Calculated properties

Task: estimate the r2SCAN meta-GGA result for intermetallic Ti3PdNi2 (space group P4/mmm, tetragonal).
Answer: formation energy -0.39 eV per atom

Q: What does DFT-LDA give for ordered Ge1.5Si1.5C (space group Pm, monoclinic)?
A: The density of states within about 0.4 eV of the Fermi level is 0.174 states/eV per atom.

Task: estimate the HSE12s result for Ge substituting for Ga in a sheet of GaAlSe3 (1 in 6) (remark: doubtful).
Answer: electron affinity 4.75 eV

Q: What does r²SCAN+D3(BJ)-ATM give for CaCdPH(11-20) (space group P6_3mc, hexagonal) (6.3 Å thin film)?
A: The calculated band gap is 1.60 eV.

Task: estimate the r2SCAN meta-GGA result for Zr4NiGe (space group I422).
Answer: lattice constant a 6.540 Å and lattice constant c 5.402 Å

Task: estimate the HSE12s result for SrAu2SnSe4 (strontium gold tin selenide) (space group I222, orthorhombic).
Answer: calculated smallest direct gap 1.022 eV

Task: estimate the r2SCAN meta-GGA result for intermetallic MnAl10Au2 (space group C2/m, monoclinic) (dopants on mutually distant sites).
Answer: shortest distance between the two Au atoms 3.939 Å

Task: estimate the HSE06 hybrid DFT result for a (100)-oriented surface of MgCd2S3 (magnesium cadmium sulfide) (space group Cmc2_1, orthorhombic) (12.2 Å thin film).
Answer: electron affinity 3.74 eV

Task: estimate the DFT (PBEsol) result for intermetallic Fe8InGaAl6 (space group Fmmm, orthorhombic).
Answer: density of states within about 0.4 eV of the Fermi level 1.130 states/eV per atom, spin polarisation near the Fermi level -59.22 %, largest spin moment on one atom 0.820 μB and energy of mixing from Fe4GaAl3 and Fe4InAl3 in the Pmmm structure 7.404 meV/atom

Task: estimate the DFT (PBEsol) result for intermetallic AuCu3Sn2Bi2(11-20) (space group P3m1, trigonal) (4.3 Å thin film) (remark: doubtful).
Answer: density of states within about 0.2 eV of the Fermi level 0.386 states/eV per atom

Q: What does r2SCAN meta-GGA give for Ag3TeSe4(110) (space group Pmn2_1, orthorhombic) (11.0 Å thin film)?
A: The surface energy is 0.08 J/m².

Task: estimate the PET-OMat-S (machine-learned potential) result for Mn4Ir2Co4CuAuAl4 (space group I-42m, tetragonal).
Answer: volume 13.0 Å³ per atom

Q: What does r2SCAN meta-GGA give for the neutral N_i defect in intermetallic Mg2YPd5 (space group I4/mmm, tetragonal) (32-atom simulation cell)?
A: The largest shift of a host atom is 0.126 Å.

Q: What does r2SCAN meta-GGA give for the (001) surface of Mg4CuIn (space group C2/c) (9.9 Å film)?
A: The work function is 3.59 eV.

Task: estimate the SOGGA11 result for Rh substituting for In in zinc-blende InSb (space group F-43m) (1 in 16) (remark: doubtful).
Answer: net spin moment of the cell 0.588 μB and largest spin moment on one atom 0.144 μB

Task: estimate the HSE06 hybrid DFT result for La2AgAuSi2 (lanthanum silver gold silicide) (space group C2/m, monoclinic).
Answer: volume 23.4 Å³ per atom

Task: estimate the HSE06 hybrid DFT result for Pb substituting for In (site 7 of 7) in In7GaP6As2 (space group P3m1) (1 in 21).
Answer: calculated widest gap near the Fermi level 0.224 eV and calculated gap between filled and empty levels 0.000 eV

Task: estimate the DFT (PBEsol) result for intermetallic Ni2CuAl4 (space group R3m, rhombohedral).
Answer: density of states within about 0.4 eV of the Fermi level 0.484 states/eV per atom

Q: What does r²SCAN+SOC give for the Ge_Al defect (next to 2 P and 2 Sb) in Ga4Al2P3Sb3 (space group Cm, monoclinic) (1 out of 6)?
A: The substitution energy is 1.71 eV.

Q: What does DFT (PBEsol) give for a (110)-oriented surface of neptunium monotelluride (NpTe) (space group Fm-3m, cubic) (8.6 Å thin film)?
A: The work function is 3.32 eV.

Task: estimate the HSE06 hybrid DFT result for a (100) film of Pd8Au3 (about 8 Å thick ({510} on the underlying cubic axes), with Pt for the outermost Pd).
Answer: calculated band gap 0.00 eV

Task: estimate the SCAN+rVV10 result for the neutral V_O defect in CoPdO3 (cobalt palladium oxide) (space group R-3, rhombohedral) (supercell size: 40 atoms, reference: pure elements) (remark: doubtful: it includes the strain energy of another functional's geometry).
Answer: formation energy 2.14 eV

Task: estimate the rVV10 result for a neutral Te vacancy (site 2 of 3) in HfPt3Se5Te3 (space group P3m1) (36-atom cell, from the pure elements).
Answer: formation energy 2.74 eV

Q: What does MGGAC give for a thin (100)-oriented layer of intermetallic ScHfCu (about 8 Å thick, with gold in place of the outermost copper)?
A: The calculated band gap is 0.00 eV.

Task: estimate the DD-r²SCANH result for the neutral V_Cu defect (site 1 of 2) in Cu2In2SiS6 (space group Cc, monoclinic) (44-atom simulation cell) (remark: doubtful).
Answer: net spin moment of the cell 0.500 μB and largest spin moment on one atom 0.258 μB

Task: estimate the HSE06 hybrid DFT result for CaCu2As2 (calcium copper arsenide) (space group P-3m1, trigonal).
Answer: density of states within about 0.4 eV of the Fermi level 0.421 states/eV per atom

Q: What does DFT (PBEsol) give for ZnHfN2 (zinc hafnium nitride) (space group I-42d, tetragonal)?
A: The electron effective mass is 0.60 electron masses.

Q: What does r2SCAN meta-GGA give for intermetallic Mn4NiPd5Cu2 (space group I4/mmm, tetragonal)?
A: The calculated band gap is 0.00 eV.

Task: estimate the r2SCAN meta-GGA result for a (100)-oriented surface of PtTe5 (platinum telluride) (space group P2/m, monoclinic) (10.2 Å thin film).
Answer: calculated band gap 0.00 eV

Task: estimate the rMS-RPBEl result for cubic calcium metasilicate perovskite.
Answer: calculated widest gap near the Fermi level 4.542 eV and calculated gap between filled and empty levels 4.542 eV

Task: estimate the HSE06 hybrid DFT result for intermetallic PtNiZn3(001) (space group C2/c, monoclinic) (6.4 Å thin film).
Answer: work function 4.72 eV

Q: What does DFT (PBEsol) give for LaAg2Si2 (lanthanum silver silicide) (space group I4/mmm, tetragonal)?
A: The density of states within about 0.2 eV of the Fermi level is 0.258 states/eV per atom.